Compound  Space group  Theory  Remark  Formation energy [eV per atom]
CsLiCrO4  F-43m  r²SCAN  -  -2.17
TaMoS₄ (tantalum molybdenum sulfide)  No. 6  r²SCAN  doubtful: it includes the strain energy of another functional's geometry  -1.10
copper scandium oxide  No. 123  LAK  doubtful: it includes the strain energy of another functional's geometry  -2.05
PbGeSi4  Imm2  r²SCAN  doubtful: it includes the strain energy of another functional's geometry  0.20
ordered Sc₀.₅Al₀.₂₅In₀.₂₅N  No. 8  r²SCAN+D3(BJ)-ATM  -  -1.38
NiAl₃O₆ (nickel aluminum oxide)  No. 7  PBE+U  -  -2.79
ScInO3  C2/m  GGA-PBE  -  -2.49
ZrNbN₂ (zirconium niobium nitride)  No. 141  DFT-LDA  -  -1.80